{"formula": "SrCaZn2O4", "sg": "Pmn21", "xc": "MACE-MPA-0 (machine-learned potential)", "isotropic aggregate V_S [km/s]": 3.164, "Debye temperature (elastic) [K]": 439.7}
{"formula": "FrLiZnPo2", "sg": "I-4m2", "xc": "PET-MAD-S 1.6 (machine-learned potential)", "mean atomic volume [Å³ per atom]": 34.8}
{"formula": "YScZnIn", "sg": "F-43m", "case": "(110) surface, 10.0 Å film", "xc": "HSE12s", "density of electronic states g(E) within roughly 0.2 eV on either side of the Fermi level [states/eV per atom]": 0.699}
{"formula": "Mg4Au2Zn", "sg": "R-3m", "case": "v_Au[0], relative to the pure elements, supercell of 28 atoms", "xc": "HSE06 hybrid DFT", "remark": "doubtful: it includes the strain energy of another functional's geometry", "defect formation enthalpy ΔH_f [eV]": 1.96}
{"formula": "Hg7ZnSe3Te5", "sg": "Cm", "case": "v_Hg[0] (site 4 of 7), relative to the pure elements, supercell of 48 atoms", "xc": "HSE06 hybrid DFT", "defect formation enthalpy ΔH_f [eV]": 2.10}
{"formula": "Sc3Se", "sg": "Cmcm", "case": "(001)-oriented surface, thickness t = 4.2 Å", "xc": "HSE06 hybrid DFT", "E_vac − E_F [eV]": 3.07}
{"formula": "MgTiN2", "sg": "R-3m", "case": "(10-10)-oriented surface, thickness t = 3.5 Å", "xc": "PET-OMat-S (machine-learned potential)", "γ_surf [J/m^2]": 2.10}
{"formula": "NiCu5", "sg": "P-3m1", "case": "(11-20)-oriented surface, thickness t = 6.3 Å", "xc": "HSE06 hybrid DFT", "remark": "doubtful: it includes the strain energy of another functional's geometry", "γ_surf [J/m^2]": 1.49}
{"formula": "Ta3Mo4", "sg": "R-3m", "case": "(10-11)-oriented surface, thickness t = 11.4 Å", "xc": "HISS", "E_vac − E_F [eV]": 3.82}
{"formula": "BaSb2P", "sg": "C2/m", "case": "K_Ba, on 1 of 8 sublattice sites", "xc": "DFT (PBEsol)", "density of electronic states g(E) within roughly 0.4 eV on either side of the Fermi level [states/eV per atom]": 0.295}
{"formula": "Ba2Au4Sn3Sb", "sg": "C222", "xc": "r2SCAN meta-GGA", "density of electronic states g(E) within roughly 0.4 eV on either side of the Fermi level [states/eV per atom]": 0.425}
{"formula": "TaWO4", "sg": "Cm", "xc": "r²SCAN+D3(BJ)", "ΔH_f [eV per atom]": -2.27}
{"formula": "Sr2MgPt4Ga3", "sg": "P-4m2", "xc": "r2SCAN meta-GGA", "a [Å]": 4.234, "c [Å]": 11.07}
{"formula": "YOs2Si2", "sg": "I4/mmm", "case": "(100) surface, 6.2 Å film", "xc": "HSE06 hybrid DFT", "remark": "doubtful: it includes the strain energy of another functional's geometry", "γ_surf [J/m^2]": 2.68}
{"formula": "BaY2O2", "sg": "I4/mmm", "xc": "HSE06 hybrid DFT", "calculated bandgap energy [eV]": 0.00}
{"formula": "Pb3S2Se", "sg": "C2/c", "xc": "r2SCAN meta-GGA", "ΔH_f [eV per atom]": -0.68}
{"formula": "CuPtSb", "sg": "F-43m", "xc": "DFT (PBEsol)", "density of electronic states g(E) within roughly 0.4 eV on either side of the Fermi level [states/eV per atom]": 0.485}
{"formula": "ordered InTe0.5Se0.5", "sg": "P-3m1", "case": "free-standing 2D crystal, 2 ML", "xc": "evGW0@r²SCAN", "calculated minimum vertical band gap [eV]": 2.178}
{"formula": "Hf5Ga2C3", "sg": "C2/m", "case": "P_C (site 2 of 2), on 1 of 9 sublattice sites", "xc": "PET-OMat-S (machine-learned potential)", "ΔE_sub [eV]": 0.62}
{"formula": "CuZn2P2O8", "sg": "P-1", "case": "(001)-oriented surface, thickness t = 18.4 Å", "xc": "HSE06 hybrid DFT", "calculated bandgap energy [eV]": 3.81}
{"formula": "LiAg3Lu4Te8", "sg": "P-3m1", "xc": "DFT-LDA", "remark": "doubtful: it includes the strain energy of another functional's geometry", "ΔH_f [eV per atom]": -0.89}
{"formula": "SbP5", "sg": "Cm", "case": "Ge substituting for P (site 2 of 5), 1 in 30", "xc": "PBEsol+D3(BJ)", "remark": "doubtful: it includes the strain energy of another functional's geometry", "ΔE_sub [eV]": -0.43}
{"formula": "Ac3O4I", "sg": "P4/mmm", "case": "Te substituting for I, 1 in 4", "xc": "DFT-LDA", "remark": "doubtful: the moment doesn't fit the electron count, so bands are partly filled on this k-mesh", "total spin moment m_s of the cell [μ_B]": 0.800, "maximum local spin moment [μ_B]": 0.192}
{"formula": "FrHO", "sg": "Cmc21", "xc": "PET-MAD-S 1.6 (machine-learned potential)", "remark": "doubtful: it relaxed to a cell whose proportions differ from the given one's by over 8%", "mean atomic volume [Å³ per atom]": 19.7}